First-principles data

1. Fe2IrNiPt [#160]: r2SCAN volume per atom 13.1 A^3/atom